According to r2SCAN meta-GGA, K<sub>2</sub>ZnC<sub>2</sub>O<sub>6</sub> (R-3m) has a CBM effective mass of 0.64 m0. At the MACE-MPA-0 (machine-learned potential) level, TaMo2CrN4 (P3m1) shows an arithmetic mean of the Voigt and Reuss shear moduli of 162.1 GPa, a Young's modulus (Voigt–Reuss–Hill average) of 422.3 GPa, a C<sub>11</sub> of 543.6 GPa, a C<sub>12</sub> of 224.6 GPa, a C<sub>13</sub> of 248.4 GPa and a C<sub>33</sub> of 713.5 GPa.